Simulation summary

We ran r²SCAN on SmMgGe (P4/nmm) (remark: 4f moments left out) and found that its site magnetic moment (max.) is 0.29 μ_B, its saturation magnetization is 0.14 T, its magnitude of the spin polarization at the Fermi level is 9 % and its energy advantage of parallel spin alignment over the best alternative arrangement is 18 meV per magnetic atom.